- PtHfS4 (P1): rev-vdW-DF2 (remark: doubtful) hole conductivity effective mass (directional harmonic mean) 1.008 m_e
- Cd6S5Se (P31m): Stillinger-Weber (force field) bulk elastic modulus 60 GPa
- Ru6CoAu (Pm-3): DFT (r2SCAN) ρ 12.68 g/cm³, mean nearest-neighbour distance 2.437 Å, lattice parameter a 4.834 Å, mean Au-site bond distance (CN = 12) 2.718 Å
- La3AsS3 (P2_1/m), -1.6% uniaxial deformation along [001]: MACE-MPA-0+D3(BJ) (machine-learned potential) volume per atom 27.8 Å3/atom
- CoPbS2 (P4/nmm), magnetic moments reversed on every other (110) plane: AM05 (remark: doubtful: it includes the strain energy of another functional's geometry) ΔE vs. the FM-initialized calculation -17.84 meV per Co atom
- Fe6PtCo (P-6m2): DFT (r2SCAN) (remark: not the ground state) formation energy per atom -0.01 eV per atom
- MgBi2O6 (Cmmm): DFT (r2SCAN) volume per atom 12.9 Å3/atom
- NiTiY (Pnma), fixed ScTiNi cell: SevenNet-l3i5 (machine-learned potential) (remark: doubtful: it relaxed to a cell whose proportions differ from the given one's by over 8%) G_VRH 26.69 GPa, E_VRH 74.95 GPa, VRH Poisson's ratio 0.404, polycrystalline longitudinal elastic wave velocity vl 5.133 km/s, polycrystalline transverse sound velocity 2.057 km/s, Debye temperature from elastic constants 269.0 K
- ZnP2 (R3m), +0.5% biaxial strain parallel to (11-20): DFT (PBEsol) computed band gap 0.00 eV; vs experiment: unstrained ZnP2 (β): band gap 1.6 eV (single crystal, direct, forbidden transition, E perpendicular to c, optical absorption)
- ordered KTa0.5Nb0.5O3 (Cm), ε = +2% along [001], all other strain components zero: DFT (PBEsol) (remark: doubtful) hole conductivity effective mass (directional harmonic mean) 1.597 m_e
- Nb2Mn (I4/mmm): hybrid DFT (HSE06) lowest Γ-point phonon frequency excluding acoustic modes (imaginary reported as negative) 187.9 cm^-1
- C30H18 (P2_1/c): rVV10 (remark: doubtful) conduction-band effective mass 2.01 m_e